With LAK on r²SCAN geometries, we obtain for an O atom (bonded to 2 In and 2 Zn; 3.56 Å from the defect) at an O vacancy (charge 0; the missing O was bonded to 1 In and 3 Zn; nearest metals Zn at 1.5 Å, Zn at 1.7 Å, Zn at 1.8 Å, In at 2.8 Å and In at 2.9 Å) in a-InZnO (In:Zn = 1:2) (remark: such values missed their lab check; a learned potential made the glass) a nuclear quadrupole coupling constant C_Q of ¹⁷O of 2.88 MHz. Calculations on an O atom (bonded to 2 In and 2 Zn; 3.71 Å from the defect) at an O vacancy (charge 0; the missing O was bonded to 2 In and 2 Zn; nearest metals Zn at 1.7 Å, In at 1.9 Å, In at 2.3 Å, Zn at 2.3 Å and Zn at 2.9 Å) in a-InZnO (In:Zn = 1:5) with r²SCAN (remark: such values missed their lab check; a learned potential made the glass; it may ionize in a larger cell) yield a nuclear quadrupole coupling constant C_Q of ¹⁷O of -2.63 MHz and an EFG tensor asymmetry of 0.46.